Calculated properties

| Compound | Space group | System | Method | Remark | Result |
|---|---|---|---|---|---|
| amorphous Al₂O₃ with 7.2×10¹⁴ OH/cm² | - | reaction O-H* + MoO2Cl2 → O-MoO2Cl* + HCl at a full inhibitor layer of butylphosphonic acid (bound by BuPO3H2 + OH* → PC4H10O3* + H2O; 5.4 per nm²), 1.11 nm² cell | ωB97M-V//r2SCAN+rVV10 | not checked against measurements; from a constrained structure, not a true saddle; one patch of a glass that a learned potential made; the reference layer relaxed to a lower form; the slab has a lower form | transition-state level, with the zero of energy at the separated reactants 4.82 eV; activation barrier from the adsorbed state 5.34 eV |
| monoclinic HfO2 | P21/c | interstitial Ni, charge +2 | DFT-r2SCAN | - | avg. Bader charge (4 O sites, 1.9 Å from defect center) -1.23 e; avg. Bader charge (2 Hf sites, 2.5 Å from defect center) 2.61 e; avg. Bader charge (2 O sites, 2.7 Å from defect center) -1.36 e; avg. Bader charge (2 Hf sites, 3.0 Å from defect center) 2.67 e; avg. Bader charge (2 O sites, 3.1 Å from defect center) -1.36 e; avg. Bader charge (2 Hf sites, 3.3 Å from defect center) 2.66 e |
| platinum dialuminide (PtAl₂) | Fm3̄m | interstitial Cl (Clᵢ) diffusion | PBEsol + harmonic transition-state theory on rescaled r2SCAN geometries and vibrations | not checked against measurements; a lower, broken-up form of the interstitial isn't counted; an unconverged hop may be higher; the barrier differs much at the rougher settings that chose the path; most of the impurity would be trapped at vacancies, so a measured diffusivity would be lower | common logarithm of the diffusion constant in m² s⁻¹ at 100 °C -12.8; common logarithm of the diffusion constant in m² s⁻¹ at 400 °C -10.5; common logarithm of the diffusion constant in m² s⁻¹ at 800 °C -9.5; Arrhenius activation energy E_a of diffusion at 400 °C 0.37 eV; log₁₀ of the diffusivity prefactor in m²/s at 400 °C -7.8 |
| free pair of neutral argon and chromium atoms | - | lowest electronic state found | scalar-relativistic r2SCAN | - | HOMO level at 0.2 Å separation -7.23 eV; HOMO level at 0.25 Å separation -5.30 eV; HOMO level at 0.3 Å separation -4.77 eV; HOMO level at 0.35 Å separation -4.17 eV; HOMO level at 0.4 Å separation -3.05 eV; HOMO level at 0.45 Å separation -4.81 eV |
| CoCl2 adsorbed on Co/Si-terminated CoSi(100) | - | - | RPBE//rev-vdW-DF2 | the same calculation in rev-vdW-DF2 missed its lab check on binding energies | adsorption free energy in the harmonic approximation at 200 °C and 10 Pa -1.21 eV; adsorption free energy in the harmonic approximation at 300 °C and 10 Pa -0.93 eV; adsorption free energy in the harmonic approximation at 400 °C and 10 Pa -0.66 eV |
| amorphous InGaZnO₄ with no adsorbates or capping groups | - | etch step CH2F2(g) → CH2F (on 1 O) + F (on 2 Zn) (CH2F2 breaking its C-F bond), 1.16 nm² cell | rev-vdW-DF2//r2SCAN+rVV10 | not checked against measurements; one patch of a glass that a learned potential made | pre-reaction adsorption energy (negative = favorable) -0.67 eV; reaction energy ΔE_r (product relative to isolated reactants) -1.47 eV |
| clean Si(100)-p(2×2) with buckled dimers | - | N atom (bonded to 2 C and Al) of intact adsorbed Al(NMe2)3, coverage 0.85 per nm² | r2SCAN+rVV10 | - | distance from N to its nearest bonded C neighbour 1.44 Å; longest N-C bond distance 1.45 Å; r(N-Al) 1.80 Å; height above the topmost non-hydrogen atom of the adsorbate-free surface 3.5 Å |
| amorphous Ga-Zn oxide (Ga:Zn = 2:1) | - | O atom (bonded to 1 Ga and 2 Zn; 3.28 Å from the defect) at an O vacancy (charge +2; the missing O was bonded to 3 Ga; nearest metals Ga at 2.2 Å, Ga at 2.2 Å, Ga at 2.8 Å, Ga at 3.3 Å and Zn at 3.4 Å) | DFT-r2SCAN | such values missed their lab check; a learned potential made the glass; includes a lasting rearrangement of the glass | ¹⁷O quadrupole coupling C_Q (eQV_zz/h) -4.22 MHz; asymmetry parameter of the nuclear quadrupole interaction 0.68 |
| ligand substitution in water (C₃H₂O₄²⁻ + [Co(H₂O)₆]³⁺ ⇌ [Co(C₃H₂O₄)(H₂O)₄]⁺ + 2 H₂O) | - | ligand, in any protonation state: malonate | ωB97M-V/SMD//B3LYP-D4 with no outer waters | this method missed its lab check; the method's mean absolute error on like measurements is 8.1 log units | log10 of the stability constant at 25 °C 30.5; standard reaction Gibbs energy at 25 °C -174.0 kJ/mol |
| cubic boron arsenide | - | point defect Ru(B), charge +1, no free-carrier scattering, 1e20 defects/cm³, 300 K, relaxation-time approximation | HSE06 (partly with r2SCAN force constants) + T-matrix and Boltzmann transport | the same calculation in r2SCAN missed its lab check on dopants that give free carriers; from a small supercell, whose images affect the defect strongly | frequency at which the cumulative κ_L reaches 50% of its total 4.4 THz; mean free path below which phonons carry 50% of the heat 200 nm |
| TaSi2 | P6222 | B on Si's site at the stacking fault on (0001), with a shift of 1/6[2-1-10] | PBEsol on r2SCAN geometries | not checked against measurements | ΔE_seg (site adjacent to the fault plane, nearest position, negative = segregation favored) 0.139 eV; segregation energy at the lowest-energy site near the fault (negative = bound) -0.010 eV |
| bare Ru(0001) surface | - | C atom (in CH3Cl2Si; bonded to 3 H and Si) of reacted SiMeCl3 (split into CH3Cl2Si (on Ru) and Cl (on Ru)), coverage 0.99 per nm² | PBEsol ΔSCF on r2SCAN+rVV10 geometries | its lab check passed, but had no case like this; other products may be lower | Fermi-referenced C 1s XPS binding energy calibrated to a single measured peak 283.99 eV |
| a-Si₃N₄ with an areal density of 4.3 per nm² for NH₂ and 4.3 per nm² for NH | - | reaction N-H* + MoCl5 → N-MoCl4* + HCl at a full inhibitor layer of trichloro(propyl)silane (bound by Si(nPr)Cl3 + H* → SiC3H7Cl2* + HCl; 2.6 per nm²), less one molecule per cell,, 1.16 nm² cell, gas at 10 Pa | transition-state theory on optB88-vdW//r2SCAN+rVV10 | not checked against measurements; from a constrained structure, not a true saddle; its edge-sharing tetrahedra may be unusually reactive; one patch of a glass that a learned potential made; the slab has a lower form; with estimated vibrations | k_B T² d ln k/dT for the reaction from the adsorbed state at 400 °C 1.22 eV; log10(k/s⁻¹) from the adsorbed state at 400 °C 4.1; log10 of the reaction probability at 400 °C -9.2 |
| interstitial H in amorphous In-Ga-Zn oxide (In:Ga:Zn = 3:1:2) | - | charge -1, as a hydroxyl whose O is bonded to Zn at 1.99 Å, Zn at 2.04 Å, In at 2.40 Å, with the next O 1.72 Å from H | DFT-r2SCAN | a learned potential made the glass; this method's wavenumbers just missed their lab check | O-H stretching frequency in the harmonic approximation 3125 1/cm; O-H bond length 0.995 Å; Bader charge of H 0.61 e |
| non-crystalline In–Ga–Zn oxide with [In]:[Ga]:[Zn] = 4:2:3 | - | In atom (bonded to 4 O and 1 H; to 4 O without the defect; 2.01 Å from the defect) at interstitial H (charge -1; as H on metal; nearest metals Zn at 1.7 Å, In at 2.0 Å, Zn at 2.4 Å, Ga at 3.2 Å and In at 3.2 Å) | HSE06 on r2SCAN geometries | such values missed their lab check, which had only other elements; a learned potential made the glass; usually not the lowest form at this charge | nuclear quadrupole interaction constant C_Q(¹¹⁵In) -366 MHz |
| (111) surface of SrF₂ | - | reaction Sr* + F* + SiH4(g) → SrH* + SiH3F(g) at a top Sr atom (originally bonded to 7 F), 1.29 nm² cell | HSE06-D3(BJ)//r2SCAN+rVV10 | not checked against measurements | energy change on ligand uptake 1.30 eV |
| InGaZnO₄ (R3m) with [Sn_In] = 4.9×10²⁰ cm⁻³ (4% of all In sites) | - | crystal with Ga and Zn in separate layers, periodic array of neutral dopants, at the undoped r2SCAN lattice, no spin-orbit coupling | DFT-r2SCAN | not checked against measurements | v_doped/v_undoped (band velocity at the Fermi surface, supercell folding corrected) 0.99; unfolded spectral weight at the Fermi wave vector k_F 98 %; Sn character of the band at the Fermi surface 1.8 %; Fermi-surface band character from the original atom on the dopant site, before substitution 1.2 % |
| a-SiO₂ surface, OH coverage 4.1 nm⁻² | - | reaction O-H* + O-AlMeCl* → (O)2AlCl* + CH4 (later ligand exchange; following O-H* + AlMe2Cl → O-AlMeCl* + CH4; the grafted Al is bonded to one O and one OH of the surface), 1.45 nm² cell | ωB97M-V//r2SCAN+rVV10 | r2SCAN+rVV10 missed its lab check on barriers; one patch of a glass that a learned potential made | activation energy E_a 1.45 eV; backward barrier from the adsorbed products 1.66 eV |
| amorphous In-Ga oxide (In:Ga = 1:5) | - | O atom (bonded to 1 In and 2 Ga; 3.47 Å from the defect) at an O vacancy holding one H (charge +1; as H on metal; the missing O was bonded to 3 Ga; nearest metals Ga at 2.0 Å, Ga at 2.2 Å, Ga at 2.7 Å, Ga at 3.0 Å and Ga at 3.3 Å) | HSE06 on r2SCAN geometries | such values missed their lab check; a learned potential made the glass; includes a lasting rearrangement of the glass | ¹⁷O quadrupole coupling C_Q (eQV_zz/h) 6.07 MHz |
| free pair of neutral nickel and copper atoms | - | lowest electronic state found, spin-unrestricted | scalar-relativistic r2SCAN | - | ⟨S²⟩ value at R = 0.25 Å 3.76; ⟨S²⟩ value at R = 0.3 Å 0.75; ⟨S²⟩ value at R = 0.35 Å 0.75; ⟨S²⟩ value at R = 0.4 Å 0.76; ⟨S²⟩ value at R = 0.45 Å 0.76; ⟨S²⟩ value at R = 0.5 Å 0.76 |
| amorphous In-Ga-Zn oxide (In:Ga:Zn = 3:1:1) | - | O atom (bonded to 2 In and 1 Ga at 1.83 to 2.10 Å), defect-free, quenched sample 3 | LAK on r2SCAN geometries | such values missed their lab check; a learned potential made the glass | ¹⁷O quadrupole coupling C_Q (eQV_zz/h) 3.77 MHz |
| an isolated pair of neutral Br and Cs atoms | - | lowest electronic state found, classical scattering by the repulsive part of the potential, by centre-of-mass energy | scalar-relativistic MP2 | not checked against measurements | σ_m at 100 eV 5.72 Å²; σ_m at 300 eV 3.44 Å² |
| pristine Pt(111) | - | reaction MoCl5 → MoCl4* + Cl*, 1.07 nm² cell, gas at 10 Pa | transition-state theory on r2SCAN+rVV10 | this method missed its lab check on sticking probabilities; includes a change of the surface's moments; its electronic state is in doubt; the product can fall back, so it assumes a further step that takes 1 s | log₁₀ of the net reaction rate per surface site (s⁻¹) at 150 °C, side reactions ignored 2.0; log₁₀ of the net reaction rate per surface site (s⁻¹) at 250 °C, side reactions ignored 1.7; log₁₀ of the net reaction rate per surface site (s⁻¹) at 350 °C, side reactions ignored 1.5; log₁₀ of the net reaction rate per surface site (s⁻¹) at 450 °C, side reactions ignored 1.3 |
| the gas-phase dissociative ionization e⁻ + SeOF4 → SeF4 + O⁺ + 2 e⁻ | - | - | B2GP-PLYP-D3(BJ)//ωB97X-D3(BJ) | not checked against measurements | thermochemical threshold E_th(0 K) 15.42 eV |